Calculated properties

crystal	symmetry	method	result
CoFeAlO4	P41	r2SCAN+U	μ_Co -2.52 μ_B; μ_Fe 3.79 μ_B
EuCu6P2	P4/mmm	r²SCAN	μ_Eu 6.74 μ_B; μ_P -0.04 μ_B
Co3Ni2Ir3	No. 12	r²SCAN	μ_Ni 0.87 μ_B
Mn2SnS4	No. 10	r²SCAN	μ_Sn -0.04 μ_B
CsPuVSe4	No. 11	r2SCAN+rVV10	μ_Pu 4.91 μ_B; μ_V 0.94 μ_B
Y2MgRu3	No. 194	r²SCAN	μ_Y -0.13 μ_B; μ_Ru 0.83 μ_B
Ba2AlZrS5	No. 36	r2SCAN+rVV10	μ_Zr 0.17 μ_B
Co3Ni	No. 12	r²SCAN	μ_Ni 0.76 μ_B
EuLu2F8	C2/m	r²SCAN	μ_Eu 6.82 μ_B
La3Fe2Si2N3	No. 139	r²SCAN	μ_Fe 2.18 μ_B; μ_Si -0.04 μ_B
breathing pyrochlore CuInCr4Se8	-	r²SCAN	μ_Cu -0.09 μ_B; μ_Cr 2.94 μ_B
La2IrS5	No. 55	r²SCAN	μ_Ir 0.28 μ_B